Calculated properties

When CuAg₂AsS₄ in I-4 is calculated with GGA-PBEsol (remark: doubtful: the gap is so narrow that the bands may be crossed or inverted), the calculated direct band gap is 0.103 eV.
When Cu2SiS3 in Imm2 (-2.25% biaxial strain in the (010) plane, other dimensions held) is calculated with MS0, the strain energy per atom is 14.45 meV/atom and the avg. in-plane stress (+ = tension) is -5.563 GPa.
When ZnPtLa in P-6m2 is calculated with LAK, the formation energy from the elements is -1.00 eV/atom.
We ran r2SCAN+D3(BJ) on InBiSb₂S₆ in Cm (under 8 GPa pressure) and found that its calculated direct band gap is 0.919 eV.